{"formula": "bis(1-dimethylamino-2-methyl-2-propoxo)nickel adsorbed on α-cristobalite SiO2(101) with 4.9 single silanols per nm²", "case": "coverage 0.61 per nm², intact", "xc": "r²SCAN+rVV10", "remark": "this method missed its lab check", "electronic adsorption energy ΔE_ads, exothermic negative [eV]": -1.83}
{"formula": "the reaction 1/3 Ru3(CO)12(g) + 4 O3(g) → Ru(s) + 4 CO2(g) + 4 O2(g)", "xc": "optB88-vdW//rev-vdW-DF2", "remark": "this method missed its lab check, putting depositions too far uphill", "electronic energy of reaction [eV]": -14.86, "Δ_rG at 200 °C, p_i = 1 bar for every gas [eV]": -17.01, "Δ_rG at 300 °C, p_i = 1 bar for every gas [eV]": -17.47, "Δ_rG at 400 °C, p_i = 1 bar for every gas [eV]": -17.92}
{"formula": "underdense amorphous InGaZnO₄ of density 4.75 g/cm³", "case": "Ga atom (bonded to 4 O; 3.52 Å from the defect) at interstitial H (charge -1; as a hydroxyl; nearest metals Zn at 2.6 Å, In at 2.7 Å, Ga at 2.7 Å, Zn at 2.8 Å and Ga at 2.9 Å)", "xc": "HSE06 on r²SCAN geometries", "remark": "such values missed their lab check; a learned potential made the glass; metals trap two of the electrons, and in HSE06 such forms are almost never as stable as charge +1; includes a lasting rearrangement of the glass; the sign means little, as η is near 1", "C_Q(⁷¹Ga) [MHz]": -17.5}
{"formula": "Cl substituting for Si at the coincidence interface of B20 CoSi(001) with Ta-terminated WC-type TaN(0001)", "case": "most stable site, one solute atom per 1.54 nm², matched at 8:21 surface cells, rotated by 0°, TaN strained by -0.5% and -1.5%", "xc": "r²SCAN", "remark": "an idealized interface, with no sites tried inside the TaN; the host has moments that may be an artifact; the interface was relaxed in a higher electronic state", "solute-to-nearest-Co distance for the Cl solute [Å]": 2.07, "solute-to-nearest-Ta distance for the Cl solute [Å]": 2.40, "solute-to-nearest-Si distance for the Cl solute [Å]": 2.75, "q_Bader of the Cl solute [e]": -0.67, "Hirshfeld magnetic moment of the Cl solute [Bohr magnetons]": 0.00, "site volume of the Cl solute from Voronoi tessellation [Å3]": 13.5}
{"formula": "the reaction CH3N* → CH3* + N* on Si-terminated C49-TiSi2(021) (axes a < c < b)", "xc": "r²SCAN+rVV10//rev-vdW-DF2", "remark": "the same calculation in rev-vdW-DF2 missed its lab check", "E_a from the adsorbed reactant [eV]": 1.89}
{"formula": "dissociative attachment process e + CBr₂I → Br⁻ + CBrI in the gas phase", "xc": "PBE0-D3(BJ)//ωB97X-D3(BJ)", "remark": "not checked against measurements", "E_th (thermochemical, 0 K) [eV]": -0.66}
{"formula": "tetragonal polymorph of ZrO₂ (P42/nmc)", "case": "clamped to the polar phase's (001) plane at +1% biaxial strain, in its own lowest orientation", "xc": "DFT-LDA", "remark": "not checked against measurements", "average ion-clamped dielectric constant ε_∞": 5.52}
{"formula": "gas-phase reaction Ru(iPr-amd)2 + H2O → Ru(OH)(iPr-amd) + HiPr-amd", "case": "iPr-amd: N,N'-diisopropylacetamidinato", "xc": "transition-state theory on ωB97M(2)//PBE0-D3(BJ)", "remark": "not checked against measurements; the saddle lies below the separated products; the barrier from the reactants' complex may be much higher", "log10(k′/s⁻¹), with k′ the pseudo-first-order rate constant at 100 Pa co-reactant and 200 °C": -2.7, "log10(k′/s⁻¹), with k′ the pseudo-first-order rate constant at 100 Pa co-reactant and 300 °C": -0.4, "log10(k′/s⁻¹), with k′ the pseudo-first-order rate constant at 100 Pa co-reactant and 400 °C": 1.2}
{"formula": "gallium zinc oxide (amorphous, 1 Ga per 1 Zn)", "case": "Zn atom (bonded to 4 O; 3.26 Å from the defect) at interstitial H (charge -1; as H on metal; nearest metals Ga at 1.6 Å, Zn at 2.4 Å, Ga at 3.0 Å, Ga at 3.2 Å and Zn at 3.3 Å)", "xc": "r²SCAN", "remark": "not checked against measurements; a learned potential made the glass; usually not the lowest form at this charge; without the cell's charged background, about 0.2 eV higher per unit of positive charge; with the core hole its sign may differ", "Zn 1s binding energy shift without final-state effects, relative to the Zn average in the defect-free film [eV]": -0.12, "defect-induced initial-state shift in the Zn 1s binding energy of the same atom [eV]": 0.19}
{"formula": "(CH₃)₃CNH₂ surface species on an MoSi₂(112) slab (tetragonal, Si-terminated)", "xc": "rev-vdW-DF2", "ΔZPE of adsorption [eV]": 0.07, "sum of net atomic Bader charges over the adsorbate [e]": -0.02, "Δφ on adsorption at 1.24 nm² per adsorbate [eV]": -1.17, "highest-frequency harmonic mode of the adsorbate [cm⁻¹]": 3323}
{"formula": "Cu3Au-type PdCu₃", "case": "(111) top surface, current along [10-1], single crystal with fully diffuse surfaces", "xc": "r²SCAN + a Boltzmann size-effect model", "remark": "not checked against measurements; its bulk resistivity comes from a calculation that missed its lab check", "thin-film resistivity at 295 K and 5 nm thickness [μΩ-cm]": 10.5, "thin-film resistivity at 295 K and 10 nm thickness [μΩ-cm]": 6.78, "thin-film resistivity at 295 K and 20 nm thickness [μΩ-cm]": 4.81}
{"formula": "gallium zinc oxide (amorphous, 1 Ga per 2 Zn)", "case": "nearest metal to an H on metal at an O vacancy holding one H (charge +1)", "xc": "LAK ΔSCF on r²SCAN geometries", "remark": "not checked against measurements; a learned potential made the glass; without the cell's charged background, about 0.2 eV higher per unit of positive charge; some sites include a lasting rearrangement of the glass", "mean Ga 2p core-level binding-energy shift over 4 Ga sites (relative to the Ga mean in the defect-free film) [eV]": 0.08, "min. ΔBE(Ga 2p) (4 Ga sites, vs. mean Ga BE of the defect-free film) [eV]": -0.07, "ΔBE(Ga 2p) relative to the Ga mean in the defect-free film (max of 4 Ga sites) [eV]": 0.25}
{"formula": "dissociation of adsorbed CCCC into 2 adsorbed C2 on Mo(321)", "xc": "harmonic transition-state theory on r²SCAN+rVV10//rev-vdW-DF2", "remark": "the same calculation in rev-vdW-DF2 missed its lab check on barriers", "log₁₀ of the forward rate constant k_f (s⁻¹) at 200 °C": 10.8, "log₁₀ of the forward rate constant k_f (s⁻¹) at 300 °C": 11.2, "log₁₀ of the forward rate constant k_f (s⁻¹) at 400 °C": 11.5, "300 °C reverse rate constant per site at unit coverages, log10(k/s⁻¹)": 0.5}
{"formula": "gas-phase dissociative ionization e⁻ + ZrCp(NMe2)3 → Zr(NMe2)3⁺ + Cp + 2 e⁻", "xc": "r²SCAN-D4//ωB97X-D3(BJ)", "remark": "not checked against measurements", "E_th (thermochemical, 0 K) [eV]": 9.02}
{"formula": "tetragonal WSi₂", "sg": "I4/mmm, tetragonal", "case": "point defect Mo_Si, rich limits set by the pure elements or spontaneous vacancies, ignoring other compounds", "xc": "r²SCAN", "remark": "not checked against measurements; may not be converged with the cell's size", "defect formation energy of dissolved Mo, W-rich chemical potentials, bulk Mo reference [eV]": 3.16, "defect formation energy of dissolved Mo, Si-rich chemical potentials, bulk Mo reference [eV]": 3.63}
{"formula": "orthorhombic Zr₃As₂", "sg": "Pnma, orthorhombic", "case": "r2SCAN structure, axes b < c < a", "xc": "HSE06 + Boltzmann transport with a constant relaxation time", "remark": "the same calculation in r2SCAN missed its lab check on Hall coefficients for a constant mean free path; a component's sign depends on the scattering that is assumed", "ordinary R_H (B ∥ a, B → 0, 295 K) [×10⁻¹⁰ m³/C]": -7.33, "weak-field ordinary Hall coefficient at 295 K with the magnetic field along the b axis [×10⁻¹⁰ m³/C]": -38.8, "295 K low-field ordinary Hall coefficient (B along c, electrons negative, holes positive) [×10⁻¹⁰ m³/C]": 4.98, "ordinary R_H at 295 K (low-field limit, directional average, negative if electron-like) [×10⁻¹⁰ m³/C]": -13.7}
{"formula": "amorphous In-Zn oxide (In:Zn = 1:3)", "case": "In atom (with a share of the trapped electrons; neighbours O at 2.07, 2.12, 2.15 and 2.21 Å; nearest metal Zn at 2.84 Å; 2.03 Å from the defect) at an O vacancy (charge 0; the missing O was bonded to 2 In and 2 Zn; nearest metals Zn at 1.6 Å, In at 2.0 Å, Zn at 2.2 Å, In at 2.6 Å and Zn at 2.7 Å)", "xc": "r²SCAN", "remark": "not checked against measurements; a learned potential made the glass; it may ionize in a larger cell; with the core hole its sign may differ", "In 1s binding energy shift without final-state effects, relative to the In average in the defect-free film [eV]": 0.17, "defect-induced initial-state shift in the In 1s binding energy of the same atom [eV]": 0.30}
{"formula": "Rh2Si", "sg": "Pnma", "case": "(001) surface, outer planes as cut: Rh/Si/Rh/Rh at depths of 0.0/0.7/0.9/2.0 Å, axes: 5.5 × 3.9 × 7.4 Å", "xc": "rev-vdW-DF2", "remark": "not checked against measurements", "electron work function [eV]": 4.93}
{"formula": "gaseous FeBr(CO)3", "case": "name: bromotricarbonyliron", "xc": "ωB97X-D3(BJ)", "remark": "a ground state's spin is unsure", "Hirshfeld atomic charge of Fe [e]": 0.09, "Hirshfeld atomic charge of Br [e]": -0.25, "minimum Hirshfeld charge on a single CO ligand [e]": 0.00, "highest sum of the C and O Hirshfeld charges within one carbonyl ligand [e]": 0.08, "Hirshfeld spin population on the Fe atom": 1.11, "Hirshfeld spin population on the Br atom": -0.01}
{"formula": "PH₃ adsorbed at a hydroxylated β-Ga₂O₃(010) surface with 5.8 singly coordinated and 5.8 bridging OH per nm²", "case": "coverage 0.73 per nm², intact", "xc": "HSE06-D3//r²SCAN+rVV10", "remark": "not checked against measurements", "electronic adsorption energy ΔE_ads, exothermic negative [eV]": -0.50}
{"formula": "reaction MoClI⁺(g) → MoI⁺(g) + Cl(g)", "xc": "ωB97M-V//ωB97X-D3(BJ)", "remark": "not checked against measurements", "dissociation energy D_0 [eV]": 3.20}
{"formula": "diamond cubic Si", "sg": "Fd-3m, cubic", "case": "(B_Si–Au_Si) defect complex, charge +1, spin 1/2, about C3v symmetry, nucleus: Si with 1 B at 2.06 Å and 3 Si at 2.38 to 2.39 Å, 2.06 Å from the atom with the most spin, mean of 3 alike", "xc": "HSE", "remark": "sensitive to the k-mesh; rough, as it's sensitive to the k-mesh; the isotropic part lacks core polarization", "²⁹Si A-tensor principal component of least magnitude [MHz]": 13.2, "²⁹Si principal hyperfine coupling constant (intermediate in magnitude) [MHz]": 15.4, "²⁹Si principal hyperfine coupling constant of largest magnitude [MHz]": 16.8}
{"formula": "clean Si(001)-2x1, one subsurface Ge just under the site", "case": "reaction SiH2Cl2(g) → SiHCl2* + H* (dissociative adsorption) at the two atoms of one dimer (bare Si and bare Si), 2.36 nm² cell", "xc": "r²SCAN+rVV10", "transition-state interatomic distance of the Si–Si bond made in the reaction [Å]": 2.86, "d(H–Si) at the TS (bond formed) [Å]": 1.66, "TS bond length of the Si–H bond that is cleaved [Å]": 1.62, "lower bound on the size of the imaginary frequency along the reaction coordinate at the TS [cm⁻¹]": 83}
{"formula": "aqueous [SnF(OH)4(H2O)]⁻", "case": "octahedral, singlet", "xc": "B3LYP-D4/C-PCM with no outer waters", "distance from the most positive H to its bonded O atom [Å]": 0.972, "zero-point energy (ZPE) [kJ/mol]": 202.3, "coordination number of the Sn center": 6}
{"formula": "Ga(HO₂)(OH)(H₂O)₄⁺ (aq)", "case": "octahedral, singlet, ligand bound by 1 O, protonated at O; ligand, in any protonation state: peroxide", "xc": "B3LYP-D4/C-PCM with no outer waters", "interatomic distance from Ga to the ligand's O donor atom [Å]": 1.925, "Ga–O_OH distance [Å]": 1.853, "shortest Ga–O(water) distance [Å]": 2.065, "longest Ga–OH2 bond length [Å]": 2.108}
{"formula": "SiO₂-covered Si₃N₄", "case": "Si atom (bonded to 4 N at 1.66 to 1.74 Å; 3.1 Å from the defect's centre; 6.8 Å into the amorphous Si3N4 from the interface) at an N vacancy (charge -3; 4.6 Å into the amorphous Si3N4 from the interface) in a stack", "xc": "PBEsol ΔSCF on HSE06 geometries", "remark": "atoms' shifts narrowly missed their lab check; one small model of the interface; atoms move off their sites; the frozen core made Si's shifts 12% too large in test molecules", "Si 2p chemical shift relative to the same atom in the absence of the defect [eV]": -2.83, "ΔE_B^initial(Si 2p) vs. the same atom without the defect [eV]": -2.82, "screening part of the defect-induced Si 2p core-level shift (same atom, with vs. without the defect) [eV]": -0.01}
{"formula": "the second transition state in the aqueous cleavage of the Hf-O bond of Hf(OH)3-OAl(OH)2(H2O) (a cluster model of doped or mixed HfO2) by HF with H3O⁺", "case": "3 further explicit waters, etchant at 1 mol/L, its parts already together, a path on which the metal first binds the new group; at this point: Hf-O breaks", "xc": "B3LYP-D4/C-PCM", "Hf–O(leaving group) distance [Å]": 2.988, "magnitude of the imaginary frequency ν‡ [cm⁻¹]": 104}
{"formula": "gaseous benzenethiol (PhSH)", "case": "C atom (bonded to H and 2 C; C-C 1.39 to 1.40 Å; one of 2 alike), isolated molecule", "xc": "r²SCAN ΔSCF on r²SCAN+rVV10 geometries", "vacuum-referenced C 1s core-level binding energy calibrated against one experimental peak [eV]": 290.24, "C 1s core-level shift with respect to C bound to 4 H atoms in gaseous CH₄ [eV]": -0.60, "initial-state term of ΔE_B(C 1s) relative to C attached to 4 H in CH₄ gas [eV]": 0.93, "final-state relaxation contribution to the C 1s chemical shift from carbon bonded to 4 hydrogen atoms in the free CH₄ molecule [eV]": -1.53}
{"formula": "dissociative ionization of gaseous HCOF into HCO + F⁺ + 2 e⁻ by electron impact", "xc": "r²SCAN-D4//ωB97X-D3(BJ)", "remark": "not checked against measurements", "E_th (thermochemical, 0 K) [eV]": 22.64}
{"formula": "A-La₂O₃", "case": "(Oᵢ–Oᵢ) defect complex, in its lowest form at each charge", "xc": "DD-r²SCAN", "remark": "not checked against measurements", "(2−/4−) transition level above the valence band [eV]": 2.46, "pressure coefficient of ε(-2/-4) − E_V [meV/GPa]": 24, "d[E_C − ε(-2/-4)]/dP [meV/GPa]": -21}
{"formula": "aqueous oxidation of the Si-H bond of Si(SiH3)3-H (a cluster model of silicon) by H2O2 with F⁻", "case": "3 further explicit waters, etchant at 1 mol/L, its parts already together, multistep oxidation", "xc": "PBE0-D3(BJ)/SMD//B3LYP-D4", "remark": "this method missed its lab check; the change with temperature is unreliable", "lg(k/s⁻¹) per bond from Eyring theory at 80 °C and c(preassociated etchant) = 1 mol/L": -5.3}
{"formula": "the gas-phase dissociative electron attachment e⁻ + Ag(PH3) → Ag⁻ + PH3", "xc": "PBE0-D3(BJ)//ωB97X-D3(BJ)", "remark": "not checked against measurements", "E_th (thermochemical, 0 K) [eV]": -0.90}